Calculated properties

## ScNi₄Si₂ (space group No. 136)
r²SCAN results
Bader partial charge averaged over Sc sites: 1.64 e
Bader partial charge averaged over Ni sites: -0.43 e
Bader partial charge averaged over Si sites: 0.04 e

## C₉H₆O₃OsTe (space group No. 14)
r2SCAN+rVV10 results
Bader partial charge averaged over Os sites: 0.79 e
Bader partial charge averaged over H sites: 0.01 e
Bader partial charge averaged over C sites: 0.27 e
Bader partial charge averaged over O sites: -1.19 e
Bader partial charge averaged over Te sites: 0.25 e